Computed values

[GGA-PBEsol] CsRbHOBr (space group Cm): G_H = 5.93 GPa, VRH Young's modulus = 15.63 GPa, Poisson's ratio ν_H in the Hill approximation = 0.319, longitudinal acoustic velocity (polycrystalline average) = 2.441 km/s, shear sound speed (polycrystalline) = 1.259 km/s, θ_D from elastic constants = 138.2 K
[HSE06 hybrid DFT] Pb3MgSe2Te2 (space group R3m): calculated band gap = 0.93 eV
[WC] NbCoPdSi2 (space group I-4m2, no. 119): magnetic moment = 0.08 μB/atom
[GGA-PBEsol] Rh3NiAl4 (space group P4/mmm, no. 123): intrinsic resistivity at 300 K = 9.5 μΩ-cm
[HSE06+D3] P (space group R-3m, no. 166): calculated band gap = 3.74 eV; vs expt.: P (black phosphorus, Cmce): band gap = 0.3 eV (direct)
[r2SCAN meta-GGA] In2AlGa3N6 (space group P1, no. 1) (remark: without LO-TO splitting): ω_max(Γ) = 698 1/cm
[HSE06 hybrid DFT] LaAg4Al2 (space group I4/mmm, no. 139): heat of formation = -0.28 eV atom⁻¹
[N12] Cs3AuBr2 (space group I4/mmm): heat of formation = -1.21 eV atom⁻¹
[GGA-PBEsol] SnTiGe2Te2 (space group P4mm, no. 99): lowest optical-branch frequency at the BZ center (negative for an imaginary mode) = 39.54 1/cm
[r2SCAN meta-GGA] NbW3 (space group P4/mmm, no. 123) (remark: without LO-TO splitting): ω_max(Γ) = 263 1/cm
[r2SCAN meta-GGA] Ga2GeTe (space group I-42d, no. 122): heat of formation = -0.24 eV atom⁻¹
[MN12-SX] L12 Pd3Ag, -0.75% biaxial strain in the (001) plane: calculated band gap = 0.00 eV
[B1WC] Ba3O2Te (space group P-3m1, no. 164): calculated direct band gap = 1.998 eV
[HISS+SOC] TiMo3Si2C6 (space group P3m1), +1.5% uniaxial strain along [0001]: average volume per atom = 11.8 Å^3/atom
[GGA-PBEsol] Fe4HfSi3 (space group P4/mmm, no. 123), -3% biaxial strain in the (001) plane, other dimensions held: calculated band gap = 0.00 eV
[r2SCAN meta-GGA] B5P2As2Sb (space group Imm2, no. 44): lowest optical-branch frequency at the BZ center (negative for an imaginary mode) = 137.7 1/cm, lattice thermal conductivity (κ_xx + κ_yy + κ_zz)/3 at 300 K = 141.3 W m⁻¹ K⁻¹, isotropic average of the lattice thermal conductivity tensor at 300 K in the absence of isotopic disorder = 157.6 W m⁻¹ K⁻¹
[TASK] In2Si4O11 (space group P-1, no. 2): average electron effective mass = 0.78 mₑ
[WC] SnGe2Pb5 (space group R3m, no. 160) (remark: doubtful: it includes the strain energy of another functional's geometry): heat of formation = 0.27 eV atom⁻¹
[DFT-LDA] Pb2TiS3Se3 (space group P3m1) (remark: without LO-TO splitting): ω_max(Γ) = 284 1/cm
[r2SCAN meta-GGA] Mg3Mn3Se4Te2 (space group P3m1, no. 156), +2% biaxial strain in the (0001) plane (remark: not the ground state): lowest optical-branch frequency at the BZ center (negative for an imaginary mode) = 25.10 1/cm
[r²SCAN+D3(BJ)-ATM] CuAl (space group P6/mmm, no. 191): density of states within about 0.2 eV of the Fermi energy = 0.265 states/eV per atom
[GGA-PBEsol] Hg2Ge2P3Sb (space group C2): average volume per atom = 24.1 Å^3/atom
[rev-vdW-DF2] Zr2S2SeTe (space group P3m1, no. 156): lowest optical-branch frequency at the BZ center (negative for an imaginary mode) = 26.00 1/cm
[GFN1-xTB (tight binding)] ordered Sn0.125Ge0.25Si0.625 (space group Pmm2, no. 25), -1.2% biaxial strain in the (100) plane: strain energy per atom = 3.084 meV per atom, half-trace of the in-plane stress tensor (compression negative) = -1.701 GPa
[PET-OMat-S (machine-learned potential)] SrRhZn (space group Imma, no. 74) (remark: without LO-TO splitting): ω_max(Γ) = 171 1/cm
[WC] Sc4SiSe3 (space group I4/mmm, no. 139): density of states within about 0.2 eV of the Fermi energy = 0.427 states/eV per atom
[r2SCAN meta-GGA] InSiO3 (space group P-31m, no. 162): average electron effective mass = 0.35 mₑ
[r2SCAN meta-GGA] ordered Mg0.8Zn0.2O (space group I4/mmm, no. 139), -1.2% biaxial strain in the (001) plane: lattice thermal conductivity (κ_xx + κ_yy + κ_zz)/3 at 300 K = 25.11 W m⁻¹ K⁻¹, κ_L (⊥ c, 300 K) = 29.30 W m⁻¹ K⁻¹, isotropic average of the lattice thermal conductivity tensor at 300 K in the absence of isotopic disorder = 26.56 W m⁻¹ K⁻¹
[TPSSh] AlBP2 (space group P-4m2, no. 115), at 4 GPa: calculated band gap = 1.17 eV
[SevenNet-0+D3(BJ) (machine-learned potential)] TiSnPtS6 (space group R3, no. 146) (remark: doubtful: it relaxed to a cell whose proportions differ from the given one's by over 8%): B_0 = 43 GPa
[GGA-PBEsol] Cs2TiBr6 (space group Fm-3m) (remark: without LO-TO splitting): ω_max(Γ) = 249 1/cm
[HSE06 hybrid DFT] NbPt (space group P4/nmm, no. 129) (remark: without LO-TO splitting): ω_max(Γ) = 257 1/cm